Calculated properties

compound; case; method; remark; result
amorphous WO3; reaction W-O + HF → W-F + H-O of one molecule with one W-O bond, at the bond with the lowest transition state found; PBE0-D3(BJ) on r2SCAN+rVV10 geometries; "barely checked against measurements; a learned potential made the glass; its cells are open ones, with large voids; probably about 0.2 eV too low, to judge by coupled cluster on molecules; the search is unsure in glasses with a metal; the molecule may have easier ways to react; the attacked bond doesn't fully break; a higher saddle may lie on the way"; activation barrier (from the molecule's lowest state beside the bond) 0.00 eV
clean InP(110); "reaction As(CH3)3(g) → As(CH3)2* + CH3* (dissociative adsorption; As(CH3)2 goes to the P atom and CH3 to the In atom) at two bonded surface atoms (bare In and bare P), 1.47 nm² cell"; rev-vdW-DF2//r2SCAN+rVV10; "r2SCAN+rVV10 missed its lab check on barriers; a higher saddle may lie on the way; a lower path may exist"; "activation barrier (from the adsorbed state) 2.39 eV; transition-state energy (relative to the separated reactants) 1.39 eV; reverse barrier 2.33 eV"